First-principles data

1. Be3N10Si5Zn2 (Pc, no. 7): HSE06 net magnetic moment 0.00 μB/atom
2. Ag2CuPTeSe3 (Pmn21), (110) surface: r2SCAN surface energy 0.20 J/m2
3. Cu3K5O4 (P2_1, no. 4): r²SCAN+U volume 21.1 Å³/atom
4. ordered Na1.5Li1.5SbF6 (Ia-3d, no. 230), (110) slab: r²SCAN+rVV10 surface energy 0.22 J/m2
5. SnGeSi2 (Pna21), (210) surface: r2SCAN surface energy 1.05 J/m2
6. GePt2Sc2Te (I-42d, no. 122): r2SCAN bulk modulus 115 GPa
7. CsLiS (P4/nmm, no. 129): GW (G₀W₀@r²SCAN) computed band gap 4.49 eV
8. Ga2PdTe4 (I4/m, no. 87): r²SCANh formation energy -0.43 eV/atom